First-principles data

Calculations on monoclinic SrCu2Sn2 (space group C2/m) (+1% uniaxial strain along [001]) with HSE06 yield a volume of 22.8 A^3/atom.
Calculations on cubic Cs2KLaI6 (space group Fm-3m) with r²SCAN+D3(BJ) yield a volume of 52.9 A^3/atom.